First-principles data

LDA predicts that YNi₄Al₈ in I4/mmm, no. 139 has a calculated band gap of 0.00 eV.
PBEsol gives MnFeCoSn in F4̄3m, no. 216 (-0.75% [110] uniaxial strain) a volume of 12.7 Å³/atom.
PET-OMAD-S (machine-learned potential) gives Ga4Te3S in Cmmm (remark: without LO-TO splitting) a top optical phonon of 331 cm-1.
rev-vdW-DF2 gives Fe₂SSe in P4mm, no. 99 a lattice constant a of 3.615 Å, a lattice constant c of 5.210 Å, a density of 5.433 g/cm³ and a mean distance to the nearest neighbour of 2.194 Å.
HSE06 predicts that GeSb₂Te₄ in R3m, no. 160 has a calculated smallest direct gap of 0.469 eV.
PBE predicts that Nb₂CN in P3m1, no. 156 has a volume of 13.7 Å³/atom.
AM05 gives Ge₂SbGaTe₅ in P3m1, no. 156 (+2.4% axial strain along [0001] at fixed cross-section) a density of states within about 0.2 eV of the Fermi level of 0.310 states/eV per atom.
AM05 predicts that Mg₄NSbCl₂ in I4̄m2, no. 119 has a hole mass (harmonic mean over directions) of 0.537 m_e.
PET-MAD-S 1.6 (machine-learned potential) gives TaHfC₂ in C2/m, no. 12 an energy of formation of -0.95 eV/atom.
SevenNet-l3i5 (machine-learned potential) gives HfSnO₄ in Pnc2, no. 30 a volume of 12.4 Å³/atom.
revPBE+D3(BJ) predicts that Cd₄SSeTe₂ in Pm, no. 6 has an energy of formation of -0.41 eV/atom.
MACE-MPA-0 (machine-learned potential) predicts that InGaAl₂O₆ in R3, no. 146 (-1.5% [112̄0] uniaxial strain) has a volume of 9.9 Å³/atom.
PBEsol predicts that CsRbGeBr₃I₃ in C2, no. 5 (in the unit cell of CsRbSnBr₃I₃) (remark: doubtful: the gap is so narrow that the bands may be inverted) has a hole mass (harmonic mean over directions) of 0.855 m_e.
PBEsol gives InGa₂AlP₄ in Cm, no. 8 (shear strain of +3% between the [010] and [001] directions) a mean distance to the nearest neighbour of 2.373 Å, a shortest distance from Al to its first shell of neighbours of 2.340 Å and a longest distance from Al to its first shell of neighbours of 2.411 Å.
PW91 predicts that TlGaAlSb₃ in P3m1, no. 156 (remark: doubtful) has a density of states within about 0.2 eV of the Fermi level of 0.040 states/eV per atom.
SevenNet-0 (machine-learned potential) gives LiLaMgP2 in Pmmm (remark: doubtful: it relaxed to a cell whose proportions differ from the given one's by over 8%) a shear modulus (Hill average) of 26.51 GPa and a Young's modulus (Hill average) of 69.31 GPa.
GW (G₀W₀@PBEsol) predicts that TiGeO4 in Cmmm has a calculated band gap of 2.95 eV.
PBEsol gives HfZr₃O₈ in Pm, no. 6 an energy of formation of -3.53 eV/atom.
PET-OMat-S (machine-learned potential) gives Mn₃Co₃Ni₂N₂ in P4̄m2, no. 115 a shear modulus (Hill average) of 78.86 GPa, a Young's modulus (Hill average) of 190.7 GPa, an elastic constant C11 of 270.7 GPa, an elastic constant C12 of 58.88 GPa, an elastic constant C13 of 32.96 GPa and an elastic constant C33 of 204.8 GPa.
PBEsol gives B₃AlP₃As in P3m1, no. 156 an energy of formation of -0.17 eV/atom.
PBE predicts that an isolated sheet of Ga₃TeS₂ (+1.5% in-plane uniaxial strain perpendicular to the shortest lattice vector) has an ionization energy of 5.64 eV.
PET-MAD-S 1.6 (machine-learned potential) gives Sr₂BiH in P4/mmm, no. 123 an elastic constant C44 of 22.60 GPa, a Poisson's ratio (Hill average) of 0.182, a longitudinal speed of sound in a polycrystal of 3.547 km/s, a transverse speed of sound in a polycrystal of 2.212 km/s and an elastic Debye temperature of 230.3 K.
SCAN gives Y₂MoN₂O₂ in P6̄m2, no. 187 (remark: doubtful) a spin polarisation near the Fermi level of -35.24 %.
PBE predicts that ZrMoN2 in P-3m1 (-3% biaxial strain in the (0001) plane) has a volume of 10.7 Å³/atom.